Computed values

Formula & Space group & Theory & Remark & E_mix (ref. MoB₂ and CrB₂, both P6/mmm) [meV atom⁻¹] \\
\hline
CrMoB₄ & Immm & RPBE & doubtful: it includes the strain energy of another functional's geometry & -0.313 \\